NaAuC$_2$N$_2$ (R$\bar{3}$) by DFT (r2SCAN) => conduction-band effective mass 0.26 m_0
zinc blende SiGe, (110) in-plane biaxial strain of +3.6% by Tersoff (force field) => lowest zone-centre optic mode frequency (negative when imaginary) 404.2 1/cm
PbV$_2$F$_8$ (I4/mmm) by DFT (r2SCAN) => largest local spin magnetic moment μ$_{spin}$ 1.900 Bohr magnetons
Mo$_2$SSe$_3$, 2D sheet by DFT-PBEsol (remark: doubtful) => EA 4.04 eV
Mo$_4$SeS$_7$ (Cm), (001) in-plane biaxial strain of +2.25% by DFT (r2SCAN) (remark: doubtful) => conduction-band effective mass 0.66 m_0
Li$_2$MnCrF$_7$ (Imma) by PBE+U => largest local spin magnetic moment μ$_{spin}$ 4.670 Bohr magnetons
HgInGaSe4 (Aem2) by HSE06@PBE => calculated lowest direct band-gap energy E$_{dir}$ 1.126 eV
Mg$_7$La (P4/mmm), +2% biaxial (001) strain at constant perpendicular cell length by SevenNet-l3i5 (machine-learned potential) (remark: without LO-TO splitting) => highest phonon wavenumber at q = 0 (without LO–TO splitting) 197 1/cm
CdZnSe$_2$ (P$\bar{4}$m2) by PET-OMAD-S (machine-learned potential) => mean atomic volume 25.1 Å³/atom
Mg2ZnO3 (P-3m1) by GW (G0W0@PBE) => calculated lowest direct band-gap energy E$_{dir}$ 5.322 eV
Y$_3$In$_4$N$_7$ (C2/m) by PET-OMat-S (machine-learned potential) => formation energy from the elements -0.63 eV/atom
FeB-type HfSi (Pnma) by DFT-PBEsol => DOS near E$_F$ (about ±0.2 eV) 0.216 states/eV per atom
demicheleite-(Br) (BiSBr) by PBE+D3(BJ) => lowest zone-centre optic mode frequency (negative when imaginary) 27.27 1/cm, mean electronic dielectric constant ε$_∞$ 8.689, direction-averaged n(0) 2.948
MgZn$_2$O$_3$ (I$\bar{4}$m2), (001) in-plane biaxial strain of +1.2% by DFT-PBEsol => lowest zone-centre optic mode frequency (negative when imaginary) 121.2 1/cm
Mg$_2$HgSeTe$_2$ (I$\bar{4}$m2) by PET-OMAD-S (machine-learned potential) => bulk modulus B 39 GPa
WMoSe$_4$, 2D sheet, +2.25% uniaxial strain along the shortest lattice vector by DFT-PBE => harmonic mean of the directional hole effective masses 0.516 m_0, energy difference ΔE with respect to the unstrained lattice 5.129 meV atom⁻¹, in-plane uniaxial stress (+ tensile, − compressive) 2.246 N/m